Computed values

At the rev-vdW-DF2 level, WMo3Te8 (space group Pmm2, #25) (under uniaxial strain of +1% in the [001] direction) shows an a-axis lattice constant of 3.527 Å, a lattice parameter b of 14.04 Å, a cell parameter along the c axis of 6.185 Å, a D_calc of 8.090 g/cm3, an average nearest-neighbor distance ⟨d_NN⟩ of 2.733 Å and a shortest center-to-vertex distance in the Te coordination polyhedron of 2.731 Å.
At the PBE+D3(BJ) level, W3MoS6Se2 (space group P3m1, #156) (under uniaxial strain of -1.5% in the [11-20] direction) shows an a-axis lattice constant of 3.177 Å, a cell parameter along the c axis of 24.57 Å, a D_calc of 7.783 g/cm3, an average nearest-neighbor distance ⟨d_NN⟩ of 2.420 Å, a shortest center-to-vertex distance in the W coordination polyhedron of 2.398 Å and a longest W bond length in the first coordination shell of 2.530 Å.
At the PBE level, coloradoite (HgTe) shows an a-axis lattice constant of 6.656 Å, a D_calc of 7.392 g/cm3, an average nearest-neighbor distance ⟨d_NN⟩ of 2.882 Å, a shortest center-to-vertex distance in the Te coordination polyhedron of 2.882 Å and a longest Te bond length in the first coordination shell of 2.882 Å. In experiments on it, a = 6.429 Å (sphalerite, 298 K) and the density is 8.08 g/cm³ (zincblende).
At the LDA level, InGaN2 (space group P3m1) (-1.5% biaxial strain in the (0001) plane) shows an a-axis lattice constant of 3.274 Å, a cell parameter along the c axis of 5.510 Å, a D_calc of 6.899 g/cm3, an average nearest-neighbor distance ⟨d_NN⟩ of 1.966 Å, a shortest center-to-vertex distance in the In coordination polyhedron of 2.076 Å and a longest In bond length in the first coordination shell of 2.145 Å.